Computed values

Si–Si bond scission in Si(SiH₃)F₂-SiH₃ (Si cluster model) by aqueous HF in the presence of HCl, 3 extra explicit H2O, preassociated etchant at 1 mol/L, alternative to the lowest path found, direct route, no adduct; PBE0-D3(BJ)/SMD//B3LYP-D4 (remark: this method missed its lab check); ΔG‡ at 25 °C (maximum rise in G from the reactants or any prior minimum): 113.5 kJ/mol
Si-Si cleavage by HF₂⁻(aq) in SiGe modeled as the SiH(GeH₃)₂-SiH₃ cluster, +3 explicit H2O, 1 M etchant, associative route, 2nd alternative to the lowest route found; LC-ωPBE-D3(BJ)/SMD//B3LYP-D4 (remark: this method missed its lab check); ΔG‡ at 25 °C (maximum rise in G from the reactants or any prior minimum): 138.2 kJ/mol
wet chemical oxidation of the Ga-As bond in GaAs (cluster model Ga(OH)₂(H₂O)-AsH₂) by aqueous H₂O₂, 4 additional explicit waters, etchant concentration 1 mol L⁻¹, via a stepwise oxidation mechanism, not the lowest route located; PBE0-D3(BJ)/SMD//B3LYP-D4 (remark: this method missed its lab check; the metal has fewer neighbors than in many solids, so may react far more easily than its film; the metal may hold too few waters; ωB97M-V's barriers on metals are below measured ones); ΔG‡ at 25 °C (maximum rise in G from the reactants or any prior minimum): 93.2 kJ/mol
the aqueous cleavage of the Ge-H bond of Ge(GeH3)2(SiH3)-H (a cluster model of SiGe) by OH⁻, 3 further explicit waters, etchant at 1 mol/L, an alternative to the lowest path found, direct path with no adduct; LC-ωPBE-D3(BJ)/SMD//B3LYP-D4 (remark: this method missed its lab check; ωB97M-V's barriers for Ge and SiGe are far above those from measured etch rates); ΔG‡ at 25 °C (maximum rise in G from the reactants or any prior minimum): 139.1 kJ/mol
H₃PO₄-induced B–O bond rupture in aqueous solution for the borosilicate glass model B(OH)₂-OSi(OH)₃, 2 added explicit waters, c(etchant) = 1 mol/L, associative path instead of the lowest path located; ωB97M-V/SMD//B3LYP-D4 (remark: this method missed its lab check); ΔG‡ at 25 °C (maximum rise in G from the reactants or any prior minimum): 61.1 kJ/mol
Si–Si bond scission in Si(SiH₃)(OH)₂-SiH₃ (Si cluster model) by aqueous HF in the presence of HCl, associative route in 1 M pre-associated etchant with 3 extra explicit solvent waters; r2SCAN-D4/SMD//B3LYP-D4 (remark: this method missed its lab check); ΔG‡ at 25 °C (maximum rise in G from the reactants or any prior minimum): 87.0 kJ/mol; per-bond log10 TST rate (rate in s⁻¹) for 1 M preassociated etchant at T = 25 °C: -2.5
wet chemical oxidation of the Ge-Si bond in SiGe (cluster model Ge(OH)₃-SiH₃) by aqueous H₂O₂, 3 extra explicit H2O, [etchant] = 1 M, multistep oxidation pathway; ωB97M-V/SMD//B3LYP-D4 (remark: this method missed its lab check; ωB97M-V's barriers for Ge and SiGe are far above those from measured etch rates); ΔG‡ at 25 °C (maximum rise in G from the reactants or any prior minimum): 97.3 kJ/mol; base-10 logarithm of the per-bond Eyring rate in s⁻¹ at 25 °C and an etchant concentration of 1 mol L⁻¹: -4.3
B-O bond-breaking reaction of water with the borosilicate glass model B(OH)₂-OSi(OH)₃ in aqueous solution (aided by H₂SO₄), with 3 extra waters treated explicitly, 1 mol L⁻¹ preassembled etchant, via an associative path other than the lowest path identified; r2SCAN-D4/SMD//B3LYP-D4 (remark: this method missed its lab check); ΔG‡ at 25 °C (maximum rise in G from the reactants or any prior minimum): 50.2 kJ/mol
aqueous reaction SiH(OH)₂-NHSiH₃ + F⁻ (Si–N cleavage, SiN_x cluster model), 3 added explicit waters, c(etchant) = 1 mol/L, associative path instead of the lowest path located; LC-ωPBE-D3(BJ)/SMD//B3LYP-D4 (remark: this method missed its lab check; ωB97M-V's Si-N barriers are far below those from measured etch rates); ΔG‡ at 25 °C (maximum rise in G from the reactants or any prior minimum): 71.1 kJ/mol
the aqueous cleavage of the Si-H bond of Si(OSiH3)3-H (a cluster model of silicon's native oxide) by OH⁻ with N(CH3)4⁺, 3 further explicit waters, etchant at 1 mol/L, its parts already together, associative path; ωB97M-V/SMD//B3LYP-D4 (remark: this method missed its lab check); ΔG‡ at 25 °C (maximum rise in G from the reactants or any prior minimum): 48.5 kJ/mol; per-bond log10 TST rate (rate in s⁻¹) for 1 M preassociated etchant at T = 25 °C: 4.3
the aqueous cleavage of the Ge-Ge bond of GeH(GeH3)(SiH3)-GeH3 (a cluster model of SiGe) by HF, 3 further explicit waters, etchant at 1 mol/L, direct path with no adduct; LC-ωPBE-D3(BJ)/SMD//B3LYP-D4 (remark: this method missed its lab check; ωB97M-V's barriers for Ge and SiGe are far above those from measured etch rates); ΔG‡ at 25 °C (maximum rise in G from the reactants or any prior minimum): 177.5 kJ/mol; base-10 logarithm of the per-bond Eyring rate in s⁻¹ at 25 °C and an etchant concentration of 1 mol L⁻¹: -18.3
oxidation of the Ge–H bond in the Ge cluster model Ge(GeH₃)₂F-H by peracetic acid in aqueous solution, 3 extra explicit H2O, [etchant] = 1 M, multistep oxidation pathway; r2SCAN-D4/SMD//B3LYP-D4 (remark: this method missed its lab check; B3LYP-D4 and ωB97M-V disagree, so the saddle may be misplaced; ωB97M-V's barriers for Ge and SiGe are far above those from measured etch rates); ΔG‡ at 25 °C (maximum rise in G from the reactants or any prior minimum): 61.1 kJ/mol; base-10 logarithm of the per-bond Eyring rate in s⁻¹ at 25 °C and an etchant concentration of 1 mol L⁻¹: 2.1
aqueous-phase Si–Cl scission of SiCl₂(OH)-Cl by the HF₂⁻ ion, associative pathway, 3 additional explicit waters, etchant concentration 1 mol/L; ωB97M-V/C-PCM//B3LYP-D4 (remark: this method missed its lab check); ΔG‡ at 25 °C (maximum rise in G from the reactants or any prior minimum): 27.7 kJ/mol; base-10 logarithm of the per-bond Eyring rate in s⁻¹ at 25 °C and an etchant concentration of 1 mol L⁻¹: 7.9
aqueous-phase peracetic acid oxidation of the Ge-Sn bond in a GeF₃-SnH₃ cluster representing GeSn, 3 additional explicit waters, etchant concentration 1 mol L⁻¹, via a stepwise oxidation mechanism, not the lowest route located; ωB97M-V/SMD//B3LYP-D4 (remark: this method missed its lab check; rough, as a constrained structure stands in for a saddle); ΔG‡ at 25 °C (maximum rise in G from the reactants or any prior minimum): 82.4 kJ/mol
the aqueous cleavage of the Zr-N bond of Zr(OH)3-NH2 (a cluster model of the oxidised surface of a nitride of Zr) by H3PO4, 3 further explicit waters, etchant at 1 mol/L, an alternative to the lowest path found, a path on which the metal first binds the new group; LC-ωPBE-D3(BJ)/SMD//B3LYP-D4 (remark: this method missed its lab check; rough, as a constrained structure stands in for a saddle; the metal has fewer neighbors than in many solids, so may react far more easily than its film; the metal may hold too few waters; ωB97M-V's barriers on metals are below measured ones); ΔG‡ at 25 °C (maximum rise in G from the reactants or any prior minimum): 47.9 kJ/mol
Si nitride Si-N bond cleavage by HF + H₃O⁺ (Si(NH₂)₂(OH)-NHSiH₃ cluster, water as solvent), associative route in 1 M pre-associated etchant with 3 extra explicit solvent waters; ωB97M-V/C-PCM//B3LYP-D4 (remark: this method missed its lab check; probably overstates the barrier, as another protonated group would leave first; ωB97M-V's Si-N barriers are far below those from measured etch rates); ΔG‡ at 25 °C (maximum rise in G from the reactants or any prior minimum): 40.5 kJ/mol; per-bond log10 TST rate (rate in s⁻¹) for 1 M preassociated etchant at T = 25 °C: 5.7
hydrolysis of the Ge–H bond in the germanium cluster model Ge(GeH₃)₂F–H in aqueous solution, associative pathway in pure water, 3 extra explicit H2O; PBE0-D3(BJ)/SMD//B3LYP-D4 (remark: this method missed its lab check; ωB97M-V's barriers for Ge and SiGe are far above those from measured etch rates); ΔG‡ at 25 °C (maximum rise in G from the reactants or any prior minimum): 126.6 kJ/mol; log₁₀(k_TST/s⁻¹) per bond (pure H₂O, 25 °C): -9.4
Si nitride Si-N bond cleavage by H₃PO₄ + H₃O⁺ (SiF₃-NHSiH₃ cluster, water as solvent), associative route in 1 M pre-associated etchant with 3 extra explicit solvent waters; ωB97M-V/SMD//B3LYP-D4 (remark: this method missed its lab check; ωB97M-V's Si-N barriers are far below those from measured etch rates); ΔG‡ at 25 °C (maximum rise in G from the reactants or any prior minimum): 53.8 kJ/mol; per-bond log10 TST rate (rate in s⁻¹) for 1 M preassociated etchant at T = 25 °C: 3.4
oxidation of the Ge–Ge bond in the Ge model cluster GeH(OH)₂-GeH₃ by aqueous H₂O₂, 3 extra explicit H2O, [etchant] = 1 M, multistep oxidation pathway; r2SCAN-D4/SMD//B3LYP-D4 (remark: this method missed its lab check; a lower path may exist; ωB97M-V's barriers for Ge and SiGe are far above those from measured etch rates); ΔG‡ at 25 °C (maximum rise in G from the reactants or any prior minimum): 91.5 kJ/mol; base-10 logarithm of the per-bond Eyring rate in s⁻¹ at 25 °C and an etchant concentration of 1 mol L⁻¹: -3.2
Si-O bond cleavage in Si(OH)₃-OH by HF in aqueous solution, 2 added explicit waters, c(etchant) = 1 mol/L, associative path instead of the lowest path located; r2SCAN-D4/SMD//B3LYP-D4 (remark: this method missed its lab check); ΔG‡ at 25 °C (maximum rise in G from the reactants or any prior minimum): 62.0 kJ/mol
hydrolysis of the Si–Ge bond in the SiGe cluster model SiH₃-GeH₃ by H2O in aqueous solution, extra explicit H2O: 3, medium: pure water, path: associative, not the lowest found; DLPNO-CCSD(T)/CBS//B3LYP-D4 plus ωB97M-V/SMD solvation (remark: this method missed its lab check; rough, as a constrained structure stands in for a saddle; ωB97M-V's barriers for Ge and SiGe are far above those from measured etch rates); ΔG‡ at 25 °C (maximum rise in G from the reactants or any prior minimum): 130.9 kJ/mol
aqueous-phase Si–F scission of Si(OH)F₂-F by the OH⁻ ion, 3 added explicit waters, c(etchant) = 1 mol/L, associative path instead of the lowest path located; PBE0-D3(BJ)/SMD//B3LYP-D4 (remark: this method missed its lab check); ΔG‡ at 25 °C (maximum rise in G from the reactants or any prior minimum): 49.5 kJ/mol
HF₂⁻-mediated Ga–O bond scission in the Ga₂O₃ model cluster Ga(OH)₂(H₂O)-OGa(OH)₂(H₂O) in water, microsolvated by 3 extra waters, 1 mol/L etchant, metal binds the entering ligand first; ωB97M-V/SMD//B3LYP-D4 (remark: this method missed its lab check; rough, as its top isn't a saddle; the metal has fewer neighbors than in many solids, so may react far more easily than its film; the metal may hold too few waters; ωB97M-V's barriers on metals are below measured ones; forms with a further bridge, which can be much lower, were left out); ΔG‡ at 25 °C (maximum rise in G from the reactants or any prior minimum): 21.5 kJ/mol; base-10 logarithm of the per-bond Eyring rate in s⁻¹ at 25 °C and an etchant concentration of 1 mol L⁻¹: 9.0
H₃O⁺-mediated Si–N hydrolysis in the SiN_x cluster model Si(OH)₃-NH₂ in aqueous acid, associative pathway, 4 additional explicit waters, etchant concentration 1 mol/L; PBE0-D3(BJ)/SMD//B3LYP-D4 (remark: this method missed its lab check; ωB97M-V's Si-N barriers are far below those from measured etch rates); ΔG‡ at 25 °C (maximum rise in G from the reactants or any prior minimum): 25.0 kJ/mol; base-10 logarithm of the per-bond Eyring rate in s⁻¹ at 25 °C and an etchant concentration of 1 mol L⁻¹: 8.4
Si–O bond cleavage in Si(OSiH₃)F₂-OSiH₃ (SiO₂ cluster model) by two HF molecules in aqueous solution, associative route in 1 M pre-associated etchant with 3 extra explicit solvent waters; PBE0-D3(BJ)/SMD//B3LYP-D4 (remark: this method missed its lab check); ΔG‡ at 25 °C (maximum rise in G from the reactants or any prior minimum): 56.2 kJ/mol; per-bond log10 TST rate (rate in s⁻¹) for 1 M preassociated etchant at T = 25 °C: 2.9
Si nitride Si-N bond cleavage by HF + H₃O⁺ (Si(NHSiH₃)₂(OH)-NHSiH₃ cluster, water as solvent), associative route in 1 M pre-associated etchant with 3 extra explicit solvent waters; ωB97M-V/C-PCM//B3LYP-D4 (remark: this method missed its lab check; ωB97M-V's Si-N barriers are far below those from measured etch rates); ΔG‡ at 25 °C (maximum rise in G from the reactants or any prior minimum): 26.5 kJ/mol; per-bond log10 TST rate (rate in s⁻¹) for 1 M preassociated etchant at T = 25 °C: 8.2
aqueous cleavage of the Sn-O bond of Sn(OH)3-OIn(OH)2(H2O) (a cluster model of an oxide of In, Ga, Zn or Sn, such as IGZO or ITO) by HF2⁻, microsolvated by 3 extra waters, 1 mol/L etchant, metal binds the entering ligand first; ωB97M-V/SMD//B3LYP-D4 (remark: this method missed its lab check; the metal has fewer neighbors than in many solids, so may react far more easily than its film; the metal may hold too few waters; ωB97M-V's barriers on metals are below measured ones; forms with a further bridge, which can be much lower, were left out); ΔG‡ at 25 °C (maximum rise in G from the reactants or any prior minimum): 54.1 kJ/mol; base-10 logarithm of the per-bond Eyring rate in s⁻¹ at 25 °C and an etchant concentration of 1 mol L⁻¹: 3.3
the aqueous cleavage of the Si-N bond of Si(NH2)2F-NHSiH3 (a cluster model of silicon nitride) by HF, no further explicit waters, etchant at 1 mol/L, associative path; PBE0-D3(BJ)/SMD//B3LYP-D4 (remark: this method missed its lab check; probably overstates the barrier, as another protonated group would leave first; ωB97M-V's Si-N barriers are far below those from measured etch rates); Gibbs free energy barrier at 25 °C (largest rise from the reactants or any preceding minimum, including off-path minima): 121.7 kJ/mol; base-10 logarithm of the per-bond Eyring rate in s⁻¹ at 25 °C and an etchant concentration of 1 mol L⁻¹: -8.5
the aqueous cleavage of the Si-N bond of Si(NHSiH3)2(NH2)-NHSiH3 (a cluster model of silicon nitride) by OH⁻, 3 further explicit waters, etchant at 1 mol/L, associative path; PBE0-D3(BJ)/SMD//B3LYP-D4 (remark: this method missed its lab check; ωB97M-V's Si-N barriers are far below those from measured etch rates); ΔG‡ at 25 °C (maximum rise in G from the reactants or any prior minimum): 57.6 kJ/mol; base-10 logarithm of the per-bond Eyring rate in s⁻¹ at 25 °C and an etchant concentration of 1 mol L⁻¹: 2.7
wet chemical oxidation of the In-P bond in InP (cluster model InCl₂(H₂O)-PH₂) by aqueous H₂O₂, 3 additional explicit waters, etchant concentration 1 mol L⁻¹, via a stepwise oxidation mechanism, not the lowest route located; ωB97M-V/C-PCM//B3LYP-D4 (remark: this method missed its lab check; probably too high, as this functional overestimates saddles with a long O-O bond; the metal has fewer neighbors than in many solids, so may react far more easily than its film; the metal may hold too few waters; ωB97M-V's barriers on metals are below measured ones); ΔG‡ at 25 °C (maximum rise in G from the reactants or any prior minimum): 105.9 kJ/mol
breaking of the Si–O bond in the SiO₂ model compound Si(OH)₃-OSiH₃ by HF combined with H₃PO₄ under aqueous conditions, associative route in 1 M pre-associated etchant with 3 extra explicit solvent waters; r2SCAN-D4/SMD//B3LYP-D4 (remark: this method missed its lab check); ΔG‡ at 25 °C (maximum rise in G from the reactants or any prior minimum): 43.0 kJ/mol; per-bond log10 TST rate (rate in s⁻¹) for 1 M preassociated etchant at T = 25 °C: 5.3
aqueous reaction Si(NHSiH₃)(OH)₂-NHSiH₃ + HF₂⁻ (Si–N scission, SiN_x cluster model), associative pathway, 3 additional explicit waters, etchant concentration 1 mol/L; ωB97M-V/C-PCM//B3LYP-D4 (remark: this method missed its lab check; ωB97M-V's Si-N barriers are far below those from measured etch rates); ΔG‡ at 25 °C (maximum rise in G from the reactants or any prior minimum): 62.8 kJ/mol; base-10 logarithm of the per-bond Eyring rate in s⁻¹ at 25 °C and an etchant concentration of 1 mol L⁻¹: 1.8